Calculated properties

Compound; Theory; Remark; Result
crystalline Nb3Zr deposited on Al2O3, interfacial oxygen 7 nm⁻²; r²SCAN; a learned potential made the glass; "vacuum work function of the separated metal slab 3.953 eV; unrelaxed W_sep 1.956 J/m^2"
MoS2(0001) [R3m] on top of Bi2Te2Se(0001) [R-3m]; r2SCAN+rVV10; -; "work of interfacial separation 0.26 J/m^2; shortest distance across the interface 3.47 Å; interface dipole (ID) 0.14 eV"
Nb3Ge contact on AlSb(001); r²SCAN; -; γ_int 0.69 J/m^2
Pm-3m CoGa(110) on I4/mcm AgAuF4(110); r2SCAN+rVV10; -; "shortest distance across the interface 1.92 Å; interface dipole (ID) -1.00 eV"